Simulation summary

At the PBE level, Fe2KSb2 (space group #139) (remark: doubtful) shows a density of states within about 0.2 eV of the Fermi level of 0.384 states/eV per atom.
According to PBEsol, TiAl (space group P-6m2) has a density of states within about 0.2 eV of the Fermi level of 1.251 states/eV per atom and a mean Fermi velocity of 2.965 10⁵ m/s.
According to revPBE, MoSnCu2Se6 (space group #146) has a density of states within about 0.2 eV of the Fermi level of 0.443 states/eV per atom.
According to r²SCAN, Nb2S5 (space group #139) has a density of states within about 0.2 eV of the Fermi level of 0.412 states/eV per atom.